[MS1] (0 1 0)-oriented K5H3F2 surface (C2/m, monoclinic), 5.8 Å thick film: ionization potential = 3.67 eV
[HSE06 hybrid DFT] (1 0 0)-oriented Sc3AuO6 surface (P-1, triclinic), 12.7 Å thick film: ionization potential = 6.61 eV
[DFT (PBEsol)] Cs2PtF6 (Fm-3m), (110) surface, 6.3 Å film: ionization potential = 6.46 eV
[DFT-LDA] Ba2MgF6, (100) slab, ~8 Å thick, indexed on the ordered crystal's axes, outermost F replaced by Br: ionization potential = 6.48 eV
[HISS] (0 1 0)-oriented double perovskite Ca2ScOsO6 surface, 5.6 Å thick film (remark: not the ground state): ionization potential = 6.25 eV
[HSE06 hybrid DFT] (0 1 0)-oriented Cd4S3Se surface (C2/m, monoclinic), 3.9 Å thick film: ionization potential = 5.91 eV
[HISS+SOC] SbSeCl, Br incorporated on the Cl sublattice in a sheet, 1 out of 12 (remark: doubtful): ionization potential = 6.49 eV
[r2SCAN meta-GGA] Cd5S2Se3 (C2), (100) surface, 18.9 Å film: ionization potential = 5.97 eV
[HSE06 hybrid DFT] RbCo3O6 (C2/m), (010) surface, 4.2 Å film: ionization potential = 6.99 eV
[HISS] (0 0 1)-oriented ScSbO4 surface (P21/c, monoclinic), 10.5 Å thick film: ionization potential = 8.63 eV
[DFT (PBEsol)] Cu2ZrF8 (I422), (101) surface, 14.1 Å film: ionization potential = 8.19 eV
[HSE06 hybrid DFT] (1 0 0)-oriented BeTl2SiTe4 surface (I-42m, tetragonal), 8.3 Å thick film: ionization potential = 5.82 eV
[HSEsol] (0 1 0)-oriented Mg2CdZnS4 surface (Cm, monoclinic), 9.9 Å thick film: ionization potential = 6.91 eV
[SCAN+rVV10] WMoS3Se (C2/m), sheet, 1 layer (remark: doubtful): ionization potential = 5.68 eV
[r2SCAN meta-GGA] (11-20)-oriented CsNaCd2Sb2 surface (P-3m1, trigonal), 7.3 Å thick film: ionization potential = 3.68 eV
[DFT (PBEsol)] TlCdInBr6 (P312), (11-20) surface, 14.0 Å film: ionization potential = 6.90 eV
[vdW-DF2] (1 0 0)-oriented Ca2Pb surface (Pnma, orthorhombic), 18.4 Å thick film: ionization potential = 3.04 eV
[DFT-LDA] Hf4TiSSe9 (Cm, monoclinic), two-dimensional (2D) nanosheet, 1 monolayer: ionization potential = 5.68 eV
[HSE12s] BaNCOI (Pnma), (001) surface, 11.8 Å film: ionization potential = 6.48 eV
[HISS] (0 1 0)-oriented Y2ScN3 surface (Immm, orthorhombic), 9.5 Å thick film: ionization potential = 4.00 eV
[HSE06 hybrid DFT] (0 0 1)-oriented AuBiTe surface (P213, cubic), 6.9 Å thick film: ionization potential = 4.87 eV
[r2SCAN+rVV10] (1 1 0)-oriented Ba2V2O7 surface (C2/m, monoclinic), 18.5 Å thick film: ionization potential = 5.86 eV
[HISS+SOC] (0 1 0)-oriented Pb4S3Se surface (P21/m, monoclinic), 8.4 Å thick film: ionization potential = 5.28 eV
[r2SCAN+rVV10] Te2As2S (R-3m, rhombohedral), two-dimensional (2D) nanosheet, 1 monolayer: ionization potential = 4.99 eV